Simulation summary

crystal  system  functional  result
an isolated pair of neutral N and Ag atoms  lowest electronic state found  scalar-relativistic r2SCAN  highest occupied orbital energy (0.45 Å apart) -4.88 eV; highest occupied orbital energy (0.5 Å apart) -5.00 eV; highest occupied orbital energy (0.6 Å apart) -5.46 eV; highest occupied orbital energy (0.7 Å apart) -5.35 eV; highest occupied orbital energy (0.8 Å apart) -5.36 eV; highest occupied orbital energy (0.9 Å apart) -5.47 eV
two-atom system of uncharged Ti and Cr in free space  most stable electronic state found  scalar-relativistic r2SCAN  highest occupied orbital energy (1.1 Å apart) -2.73 eV; highest occupied orbital energy (1.2 Å apart) -2.20 eV; highest occupied orbital energy (1.3 Å apart) -3.13 eV; highest occupied orbital energy (1.4 Å apart) -3.31 eV; highest occupied orbital energy (1.5 Å apart) -3.20 eV; highest occupied orbital energy (1.6 Å apart) -2.95 eV
two-atom system of uncharged Tc and Pb in free space  most stable electronic state found  scalar-relativistic r2SCAN  highest occupied orbital energy (0.9 Å apart) -4.83 eV; highest occupied orbital energy (1 Å apart) -4.93 eV; highest occupied orbital energy (1.1 Å apart) -4.82 eV; highest occupied orbital energy (1.2 Å apart) -4.56 eV; highest occupied orbital energy (1.3 Å apart) -4.36 eV; highest occupied orbital energy (1.4 Å apart) -4.22 eV
two-atom system of uncharged As and Au in free space  most stable electronic state found  scalar-relativistic r2SCAN  highest occupied orbital energy (0.8 Å apart) -6.08 eV; highest occupied orbital energy (0.9 Å apart) -6.03 eV; highest occupied orbital energy (1 Å apart) -5.18 eV; highest occupied orbital energy (1.1 Å apart) -5.55 eV; highest occupied orbital energy (1.2 Å apart) -5.62 eV; highest occupied orbital energy (1.3 Å apart) -5.46 eV
two-atom system of uncharged Cu and Pb in free space  most stable electronic state found  scalar-relativistic r2SCAN  highest occupied orbital energy (1.4 Å apart) -5.11 eV; highest occupied orbital energy (1.5 Å apart) -4.89 eV; highest occupied orbital energy (1.6 Å apart) -4.58 eV; highest occupied orbital energy (1.8 Å apart) -4.32 eV; highest occupied orbital energy (2 Å apart) -4.17 eV; highest occupied orbital energy (2.2 Å apart) -4.08 eV
two-atom system of uncharged Ne and Ni in free space  most stable electronic state found  scalar-relativistic r2SCAN  highest occupied orbital energy (1.6 Å apart) -4.45 eV; highest occupied orbital energy (1.8 Å apart) -4.62 eV; highest occupied orbital energy (2 Å apart) -4.59 eV; highest occupied orbital energy (2.2 Å apart) -4.64 eV; highest occupied orbital energy (2.4 Å apart) -4.72 eV; highest occupied orbital energy (2.6 Å apart) -4.80 eV
two-atom system of uncharged Sc and La in free space  most stable electronic state found  scalar-relativistic r2SCAN  highest occupied orbital energy (0.3 Å apart) -5.23 eV; highest occupied orbital energy (0.35 Å apart) -3.65 eV; highest occupied orbital energy (0.4 Å apart) -4.52 eV; highest occupied orbital energy (0.45 Å apart) -3.71 eV; highest occupied orbital energy (0.5 Å apart) -2.29 eV; highest occupied orbital energy (0.6 Å apart) -3.28 eV
an isolated pair of neutral F and Re atoms  lowest electronic state found  scalar-relativistic r2SCAN  highest occupied orbital energy (0.5 Å apart) -3.96 eV; highest occupied orbital energy (0.6 Å apart) -3.43 eV; highest occupied orbital energy (0.7 Å apart) -3.84 eV; highest occupied orbital energy (0.8 Å apart) -4.15 eV; highest occupied orbital energy (0.9 Å apart) -4.46 eV; highest occupied orbital energy (1 Å apart) -4.73 eV